DFT results

When a GaO(001) slab in No. 92 (d$_{slab}$ = 13.5 Å) is calculated with HSEsol, the E$_{vac}$ − E$_{F}$ is 5.4 eV.
We ran DFT-PBEsol on ordered MgZr$_{0.75}$Ti$_{0.25}$O$_{3}$ in No. 2 and found that its compression modulus is 175 GPa.
When Pb$_{In}$ (site 3 of 5) in ordered InP$_{0.4}$Sb$_{0.6}$ in No. 8 (1-in-15 replacement) is calculated with DFT (LDA) (remark: doubtful: it includes the strain energy of another functional's geometry), the substitutional energy is 1.0 eV.
When Lu$_{2}$Si$_{2}$O$_{7}$ in No. 96 is calculated with r2SCAN+D3(BJ)-ATM, the mean electronic dielectric constant ε$_{∞}$ is 3.289, the zero-frequency electronic refractive index (directional average) is 1.813 and the optical anisotropy Δn (n$_{e}$ − n$_{o}$) is -0.014. As measured, Lu2Si2O7 (C2/m) has a refractive index of 1.74 (Ce-doped).
When a CuMgAs(11$\bar{2}$0) slab in No. 156 (d$_{slab}$ = 4.1 Å) is calculated with MACE-MPA-0 (machine-learned potential), the surface energy σ is 0.7 J m⁻².
When V$_{Ag}$[0] in Cu$_{6}$AgPt in No. 123 (32-atom supercell, elemental reference states) is calculated with PET-MAD-S 1.6 (machine-learned potential), the E$_{form}$ is 1.3 eV.
When ordered Ga$_{0.8}$Al$_{0.2}$P$_{0.4}$Sb$_{0.6}$ in No. 8 is calculated with DFT-HSE06 (remark: doubtful: the cell isn't fully relaxed), the computed gap between the highest occupied and lowest unoccupied levels is 0.200 eV.
We ran DFT-PBEsol on Pd substituting for Cu (site 2 of 2) in PtCu3 in I4/mmm (1 in 24) and found that its electronic DOS in a window of about ±0.4 eV centered on the Fermi energy is 0.438 states/eV per atom.